Calculations on a Ga atom (bonded to 5 O; 3.70 Å from the defect) at an O vacancy holding one H (charge +1; as H on metal; the missing O was bonded to 2 Ga and 1 Zn; nearest metals Ga at 1.8 Å, Ga at 2.0 Å, Zn at 2.7 Å, Zn at 2.9 Å and Zn at 3.2 Å) in amorphous InGaZnO4 (cooled at 3 K/ps) with r2SCAN (remark: not checked against measurements; a learned potential made the glass; without the cell's charged background, about 0.2 eV higher per unit of positive charge; with the core hole its sign may differ) yield an initial-state chemical shift of the Ga 1s binding energy from its mean in the defect-free film of 0.17 eV and an initial-state Ga 1s core-level binding energy shift relative to the same atom in the defect-free structure of -0.16 eV.

Calculations on Mo(i) in m-hafnium oxide (charge -3, spin 1/2, about C1 symmetry, nucleus: O with 3 Hf at 2.01 to 2.14 Å, 3.1 Å from the atom with the most spin) with PBEsol on HSE06 geometries (remark: this charge is never the stable one) yield an isotropic ¹⁷O HFCC of -17.0 MHz, an anisotropic part b of the ¹⁷O hyperfine interaction (A∥ = a_iso + 2b) of -5.26 MHz, an electric quadrupole interaction constant eQV_zz/h of O-17 of 0.77 MHz and a site spin magnetisation (Voronoi-cell integration) of 0.053 electrons.

Calculations on Cu(i) in alpha-gallium oxide (R-3c) with DD-RSH-CAM (remark: a lower state may be missing; less sure for a partly filled d or f shell; the host's gap may be too wide; this method missed its lab check) yield a transition level ε(2+/3+) measured from the VBM of 1.66 eV, a transition level ε(2+/3+) measured down from the CBM of 4.24 eV, a transition level ε(+/2+) measured from the VBM of 4.46 eV and a transition level ε(+/2+) measured down from the CBM of 1.44 eV.

With PBEsol ΔSCF on r2SCAN+rVV10 geometries, we obtain for a surface N atom (bonded to H and Si, and to Hf of the adsorbate; 0.4 Å below the adsorbate-free surface's top heavy atom) beside the adsorbed product of the step N-H* + HfCl4 → N-HfCl3* + HCl on α-cristobalite SiO2(101) surface with 4.9 NH2 groups per nm² (coverage 0.61 per nm²) (remark: its lab check passed, but had no case like this; one of several forms of this termination; the surface is metastable, as it has a lower form; the product may have lower forms) a N 1s BE (vs. E_vac of the adsorbate-free surface, one-point calibration to experiment) of 401.51 eV.

Calculations on cyclo[C(CHCH2)CHCHCHCH]* + O* → cyclo[C(CHCH)CHCHCHCH]* + OH* on Ni(111) with rev-vdW-DF2 yield a length of the breaking C-H bond in the transition state of 1.44 Å, a H-O bond length in the transition state (forming bond) of 1.27 Å, a ν‡ (magnitude of the imaginary frequency, fixed slab) of 1561 1/cm, a q_Bader(ads) at the TS of -1.31 e and a ΔZPE‡ (forward) of -0.15 eV.

With r2SCAN, we obtain for a Ga atom (bonded to 5 O; 3.99 Å from the defect) at interstitial H (charge -1; as H on metal; nearest metals Zn at 1.6 Å, Ga at 1.8 Å, Ga at 2.7 Å, Ga at 3.4 Å and Ga at 3.4 Å) in amorphous In-Ga-Zn oxide (In:Ga:Zn = 1:4:1) (remark: not checked against measurements; a learned potential made the glass; usually not the lowest form at this charge; without the cell's charged background, about 0.2 eV higher per unit of positive charge; with the core hole its sign may differ) an initial-state chemical shift of the Ga 1s binding energy from its mean in the defect-free film of -0.43 eV and an initial-state Ga 1s core-level binding energy shift relative to the same atom in the defect-free structure of -0.01 eV.

Calculations on an In atom (bonded to 6 O at 2.06 to 2.33 Å; 3.5 Å from the defect's centre; 4.3 Å into the amorphous InGaZnO4 from the interface) at a Ga vacancy with added 2 H (charge +1; 2.0 Å into the amorphous InGaZnO4 from the interface) in a stack of amorphous Al2O3 on an amorphous InGaZnO4 substrate with r2SCAN ΔSCF on HSE06 geometries (remark: atoms' shifts narrowly missed their lab check; one small model of the interface; includes a wider rearrangement of the stack; a lower structure may be missing) yield a ΔEB(In 3d) relative to the same atom in the defect-free system of -0.26 eV.

With optB88-vdW//rev-vdW-DF2, we obtain for Mo(PhEt)2 adsorbed on Mo(110) (PhEt: ethylbenzene) (remark: the same calculation in rev-vdW-DF2 missed its lab check on binding energies) a harmonic-oscillator adsorption free energy at 10 Pa, 200 °C of -0.77 eV, a harmonic-oscillator adsorption free energy at 10 Pa, 300 °C of -0.47 eV and a harmonic-oscillator adsorption free energy at 10 Pa, 400 °C of -0.18 eV.

With r2SCAN-D4//ωB97X-D3(BJ), we obtain for the gas-phase dissociation GeMe2F2 → GeMe2F + F (remark: not checked against measurements) an energy required to break the bond at T = 0 K of 5.64 eV.

Calculations on interstitially incorporated Li in amorphous MgSiO3 (charge +1, mean over cells' lowest sites) with r2SCAN (remark: a learned potential made the glass) yield a QTAIM charge of Li of 0.92 e and a total spin moment of the cell of 0 μ_B.

With RPBE//rev-vdW-DF2, we obtain for IrH(PF3)4 adsorbed on Si-terminated IrSi(011) (axes b < a < c) precovered with 5.1 Cl per nm² (1.57 nm² cell) (remark: a rough estimate, and no saddle) a penetration barrier through the adlayer, relative to the gas-phase molecule of 2.83 eV.

Calculations on the aqueous oxidation of the Si-Si bond of SiH2(OH)-SiH2BH3⁻ (a cluster model of boron-doped silicon) by H2O2 (3 further explicit waters, etchant at 1 mol/L, multistep oxidation) with DLPNO-CCSD(T)/CBS//B3LYP-D4 plus ωB97M-V/SMD solvation (remark: this method missed its lab check) yield a G(reactant complex) − G(separated reactants) at 25 °C of 24.1 kJ/mol, a Gibbs energy change at 25 °C on going from the separated reactants to transition state 1 (Si-O formation accompanied by 3 H transfers) of 117.5 kJ/mol, a Gibbs free energy change for forming the intermediate adduct from the separated reactants at 25 °C of 102.4 kJ/mol, a ΔG‡ of TS2 measured from the separated reactants at 25 °C (Si–O formation with Si–Si and O–O scission and 3 H transfers) of 120.8 kJ/mol and a ΔG(separated reactants → product complex) at 25 °C of -520.3 kJ/mol.

With transition-state theory on rev-vdW-DF2//r2SCAN+rVV10, we obtain for the reaction AsH2C(CH3)3(g) → AsHC(CH3)3* + H* (dissociative adsorption; AsHC(CH3)3 goes to the In atom and H to the P atom) at the two atoms of one dimer (bare In and bare P) on clean InP(001)-(2×4) in the mixed-dimer model (2.77 nm² cell) (remark: r2SCAN+rVV10 missed its lab check on barriers) a log k (base 10, s⁻¹) referenced to the adsorbed state, T = 400 °C of 6.0, a log k (base 10, s⁻¹) referenced to the adsorbed state, T = 550 °C of 7.2 and a log k (base 10, s⁻¹) referenced to the adsorbed state, T = 700 °C of 8.1.

Calculations on the N(O)-V(O) complex in corundum (alumina) (charge 0, spin 1/2, about C1 symmetry, nucleus: O with 4 Al at 1.86 to 1.99 Å, 1.94 Å from the atom with the most spin, mean of 2 alike) with HSE06 yield a spin-up minus spin-down p occupation in the atom's PAW sphere of 0.019 electrons.

With r2SCAN + a Boltzmann size-effect model, we obtain for Al5Mo (R-3c) ((10-10) top surface, current along [-12-10], single crystal with fully diffuse surfaces) (remark: not checked against measurements; its bulk resistivity comes from a calculation that missed its lab check) an electrical resistivity as a 5 nm thin film at 295 K of 43.1 uOhm cm, an electrical resistivity as a 10 nm thin film at 295 K of 31.9 uOhm cm and an electrical resistivity as a 20 nm thin film at 295 K of 26.0 uOhm cm.

Calculations on a Zn atom (bonded to 4 O; 3.35 Å from the defect) at an O vacancy (charge +2; the missing O was bonded to 3 In; nearest metals In at 2.3 Å, In at 2.5 Å, In at 3.0 Å, In at 3.2 Å and In at 3.3 Å) in non-crystalline In–Ga–Zn oxide with [In]:[Ga]:[Zn] = 5:1:6 with HSE06 on r2SCAN geometries (remark: such values missed their lab check; a learned potential made the glass; includes a lasting rearrangement of the glass) yield a QCC C_Q for Zn-67 of 20.3 MHz.